Simulation summary

[MACE-MPA-0 (machine-learned potential)] Ge2SnN4 (P21/m): bulk modulus K = 159 GPa
[r²SCAN+rVV10] VWS2Se2 (P-6m2) (remark: doubtful: it includes the strain energy of another functional's geometry): formation enthalpy = -0.84 eV per atom
[GGA-PBE] TiKOTe (Pmm2): magnetic moment = 0.27 μ_B/atom
[HSE] Ag2FCl (P4/mmm): calculated E_gap = 1.67 eV
[GGA-PBE] NbW (Cmmm): unit cell dimension a = 3.239 Å, b lattice parameter = 4.562 Å, length of lattice vector c = 4.588 Å, ρ_calc = 13.56 g/cc, nearest-neighbor distance averaged over all atoms = 2.797 Å
[PET-MAD-S 1.6 (machine-learned potential)] Al2Mg3O6 (R3m), +0.8% biaxial strain in the (0001) plane: E_strained − E_unstrained = 1.394 meV per atom, mean in-plane normal stress in the tension-positive convention = 2.634 GPa
[optB88-vdW] TaSnSe4 (P-3m1), +3% biaxial strain in the (0001) plane, other dimensions held: near-Fermi-level density of states (DOS, window half-width ≈ 0.2 eV) = 0.465 states/eV per atom, E_strained − E_unstrained = 19.66 meV per atom, mean in-plane normal stress in the tension-positive convention = 3.748 GPa
[GGA-PBEsol] Sn2GeTe3 (P-3m1), -1% biaxial strain in the (0001) plane: mean in-plane normal stress in the tension-positive convention = -0.687 GPa